Task: estimate the r2SCAN+rVV10 result for an I atom (bonded to Hf; one of 4 alike) of intact adsorbed HfI4 on amorphous SiO<sub>2</sub> bearing 2.1 trimethylsiloxy (OSiMe3) groups and 2.1 OH per nm² (at a coverage of 0.69/nm²) (remark: one small patch, and a learned potential made the glass; the surface is metastable, as it has a lower form).
Answer: interatomic distance between bonded I and Hf atoms 2.79 Å and Δz above the uppermost heavy atom of the adsorbate-free surface 0.0 Å

Task: estimate the LDA + Kubo-Greenwood on PBEsol geometries result for niobium atoms randomly occupying aluminum lattice sites in AlNi in Pm-3m (orientational average without atomic motion, starting from ferromagnetic order, defects on 12% of aluminum positions or 6.1 out of 100 sites in the crystal).
Answer: spin-up residual resistivity (spin parallel to the initial moments) 150 μΩ·cm and ρ<sub>0</sub>↓ (↓ = spin antiparallel to the starting moments) 150 μΩ·cm

Task: estimate the DFT-r2SCAN result for near-interface V_O, a-Al<sub>2</sub>O<sub>3</sub> on bixbyite In<sub>2</sub>O<sub>3</sub>(001) (2.5 Å from interface 2 on the bixbyite In<sub>2</sub>O<sub>3</sub> side, site coordinated by 4 In) (remark: one site in one model; the same calculation in HSE06 missed its lab check).
Answer: defect effective U parameter centered on charge state +1 0.14 eV

Q: What does ωB97M-V/SMD//B3LYP-D4 give for the transition state in the aqueous cleavage of the Ge-Ge bond of GeH2(GeH3)-GeH3 (a cluster model of germanium) by HF (2 further explicit waters, etchant at 1 mol/L, direct path with no adduct; at this point: Ge-F forms, Ge-Ge breaks and 3 H transfers)?
A: The WBI(Ge–Ge_leaving) is 0.41, the IAO net charge q(Ge) of the central atom is 0.58 e, the IAO-derived partial atomic charge on the Ge being displaced is -0.23 e and the WBI of the forming Ge–F bond is 0.41.

Task: estimate the PBEsol (partly with r2SCAN force constants) + T-matrix and Boltzmann transport result for Bi on Si's site in β-Si3N4 in P63/m (charge -1, Bi relaxed off the site, like an interstitial beside a vacancy, no free-carrier scattering, averaged over directions) (remark: the same calculation in r2SCAN missed its lab check on dopants that give free carriers; the defect's scattering is probably a little low; rough, as it's largely extrapolated to long waves; this method makes the pure crystal's conductivity far too high).
Answer: κ<sub>lat</sub>(300 K) at a defect concentration of 1×10²¹ cm⁻³ 11.8 W/(m·K)

Task: estimate the RPBE//r2SCAN+rVV10 result for the reaction O(surface) + F2(g) → 2 F(surface) + 1/2 O2(g) on fluorinated monoclinic HfO<sub>2</sub>(001), with 7.6 bridging F per nm², after replacing 5.7 O per nm² by 2 F each (periodic surface cell, 1.05 nm² in area) (remark: not checked against measurements; the starting surface has a lower form).
Answer: coverage-averaged reaction energy, 0 → this coverage -3.94 eV

Q: What does r2SCAN with half a core hole give for an O atom (neighbours Ga at 1.80 Å (which has 4 O), Ga at 1.92 Å (6 O), Zn at 1.95 Å (4 O)) in a-GaZnO (Ga:Zn = 5:1) (pristine, quenched model 7, 1 eV broadening, energies calibrated against the measured ZnO peak) (remark: such values missed their lab check; a learned potential made the glass)?
A: The O K-edge onset energy (σ = 0.25 Mb) is 532.57 eV, the absorption-weighted mean photon energy ⟨E⟩ at the O K edge from 528 to 548 eV is 539.55 eV, the O K-edge NEXAFS peak position (1st of 2) is 535.7 eV and the energy of the 2nd of 2 peaks in the O K-edge XANES is 538.5 eV.

Q: What does r2SCAN+rVV10 give for a single Pb adatom on bare GaN(10-10)?
A: The nearest-neighbor N distance at the saddle point of the minimum-barrier hop is 2.31 Å, the height above the topmost atom of the clean surface at the saddle point of the lowest-barrier hop is 1.88 Å, the atoms-in-molecules (AIM) charge at the saddle point of the minimum-barrier hop is 0.54 e and the abs(μ<sub>spin</sub>) on the adatom (Hirshfeld, easiest-hop saddle) is 0.01 μ_B.

Q: What does rev-vdW-DF2 give for the reaction Ru(dmbd)(CO)3* + O* → Ru(CH3C(CH)C(CH2)CH3)(CO)3* + OH* on Ru(10-15) precovered with 5.9 O per nm² (1.69 nm² cell, dmbd: 2,3-dimethylbutadiene) (remark: this method missed its lab check on clean surfaces' barriers; the layer rearranges into a higher form than its reference, and a lower one may exist; the search may have missed a lower arrangement of the layer; only an estimate, as no saddle converged)?
A: The activation energy E<sub>a</sub> (reference: reactants adsorbed separately) is 1.86 eV.

Task: estimate the r2SCAN with half a core hole result for an O atom (of a hydroxyl; neighbours In at 2.08 Å (which has 5 O), In at 2.10 Å (5 O); H at 0.997 Å; 1.0 Å from the defect) at interstitial H (charge +1; as a hydroxyl; nearest metals Zn at 2.5 Å, In at 2.6 Å, In at 2.7 Å, In at 3.1 Å and Zn at 3.1 Å) in amorphous In-Zn oxide (In:Zn = 2:1) (1 eV broadening, energy scale calibrated to ZnO's measured peak) (remark: such values missed their lab check; a learned potential made the glass; includes a lasting rearrangement of the glass).
Answer: O K-edge onset energy (σ = 0.25 Mb) 532.27 eV, absorption-weighted mean photon energy ⟨E⟩ at the O K edge from 528 to 548 eV 540.14 eV, O K-edge NEXAFS peak position (1st of 2) 533.9 eV and energy of the 2nd of 2 peaks in the O K-edge XANES 541.2 eV

Q: What does DLPNO-CCSD(T)/CBS//B3LYP-D4 plus ωB97M-V/SMD solvation give for the reaction of SiF<sub>3</sub>-SiH<sub>3</sub> with H<sub>2</sub>O<sub>2</sub>/HCl in water (Si-Si bond oxidation, silicon cluster model) (3 extra explicit H2O, preassociated etchant at 1 mol/L, multistep oxidation) (remark: this method missed its lab check)?
A: The G<sub>rel</sub> of the reactant complex (RC) at 25 °C, with the infinitely separated reactants set to zero is 25.9 kJ mol⁻¹, the ΔG(INT) vs. separated reactants (adduct, 25 °C) is 58.6 kJ mol⁻¹, the G(TS2) − G(separated reactants), 2 Si–O bonds form, Si–Si breaks, O–O breaks, 25 °C is 67.1 kJ mol⁻¹ and the ΔG<sub>PC</sub> relative to isolated reactants (T = 25 °C) is -525.0 kJ mol⁻¹.

Q: What does ωB97M-V//r2SCAN+rVV10 give for acetic acid adsorbed on amorphous Ta2O5 with 4.7 OH per nm² (coverage 0.79 per nm², intact) (remark: not checked against measurements; one small patch, and a learned potential made the glass; the surface is metastable, as it has a lower form; at best metastable, as a reacted form is lower in r2SCAN+rVV10)?
A: The adsorption energy (negative if bound) is -1.31 eV.